Computed values

Calculations on an O atom (bonded to 3 In and 1 Zn; 2.73 Å from the defect) at interstitial H (charge +1; as a hydroxyl; nearest metals Ga at 2.4 Å, Ga at 2.5 Å, In at 2.5 Å, In at 2.6 Å and Zn at 3.3 Å) in InGaZnO₄ (amorphous) with r²SCAN (remark: not checked against measurements; a learned potential made the glass; without the cell's charged background, about 0.2 eV higher per unit of positive charge; with the core hole its sign may differ) yield an initial-state O 1s core-level binding energy shift relative to the O average in the defect-free film of 0.33 eV and a change in the atom's initial-state O 1s binding energy on introducing the defect of 0.24 eV.